DFT results

Ba2YTaO6 (I4/m)
functional: Boltzmann equation in r2SCAN
proportion of κ_L due to wave-like phonon tunnelling at 300 K (Boltzmann equation, r2SCAN): 20.39 %
anisotropy factor κ_lat(max)/κ_lat(min) at T = 300 K from the BTE with the r2SCAN meta-GGA: 1.05
lattice contribution to the thermal conductivity along the least conducting axis at 300 K, calculated by solving the BTE with the r²SCAN functional: 2.10 W/mK
mean ratio of phonon line width to phonon frequency at 300 K (DFT-BTE, r2SCAN): 4.36 %
average κ_L (r2SCAN, 300 K): 2.13 W/mK

orthorhombic perovskite BiInO3 (No. 33)
functional: r2SCANh
remark: with spin-orbit coupling
formation energy ΔE_cp relative to the most competing phases: 42 meV per atom

Zr5GaSb3 (P63/mcm), (21-30) surface
functional: r2SCAN
surface energy per unit area: 1.41 J/m2

Nb2Fe3Ga (P63/mmc)
functional: r2SCAN
cell volume per atom: 13.9 Å³ per atom

WGe2 (Pnma)
functional: revTPSS
formation enthalpy: -0.08 eV/atom

RbAlO2 (No. 227)
functional: r2SCAN
formation enthalpy: -2.77 eV/atom

BiSb3Te6 (No. 160)
functional: phonons at Γ and the response to a field (r2SCAN+rVV10)
ε_static as supplied to AMSET: 129.9
ħω_po: 17 meV

CuMg2AlSe4 (No. 82)
functional: r2SCAN+rVV10
B_0: 61 GPa

Ti2HgN (No. 194)
functional: r2SCAN
crystallographic density D_x: 9.10 g/cm³
formation energy ΔE_cp relative to the most competing phases: -34 meV per atom
atomization energy per atom: 4.79 eV/atom
total density of states (TDOS) at E_F: 0.46 per eV per atom

Zn2Al2S5 (No. 5), temperature: 300, bands: hse06, carriers: electrons, doping: 19
functional: AMSET without the carriers' screening of phonons (r2SCAN's bands fitted to HSE06's, without spin-orbit coupling)
thermoelectric power from AMSET for 10¹⁹ electrons/cm³ at 300 K: -235 μV K⁻¹
peak n-type thermoelectric power factor S²σ at 300 K from AMSET: 7.3 μW/(cm K²)
AMSET power factor at 300 K and optimal electron doping along the most favourable axis: 8.2 μW/(cm K²)
best-to-worst-axis S²σ ratio at 300 K from AMSET, at the electron concentration that maximizes the best-axis S²σ: 1.2
peak n-type ZT at 300 K with an assumed lattice thermal conductivity: 0.17

Pb4SnTeS4 (No. 160)
functional: r2SCAN
computed VBM–CBM gap: 0.53 eV

MgTc (P4/nmm)
functional: r2SCAN+rVV10
crystallographic density D_x: 6.12 g/cm³
formation energy ΔE_cp relative to the most competing phases: 5 meV per atom
atomization energy per atom: 4.24 eV/atom
total density of states (TDOS) at E_F: 0.40 per eV per atom